Formula  Case  Theory  Remark  Harmonic vibrational frequency (intensity-weighted average) [cm^-1]
clean Al(111)  band of the bend of CH bonded to two C (the 5th highest in wavenumber of 6 such; 3 modes per cell) at the reacting site after the step RuCp2 → Ru(C5H5)* + C5H5*, A_cell = 1.1 nm²  rev-vdW-DF2  such values missed their lab check in r2SCAN+rVV10; the product may have lower forms  820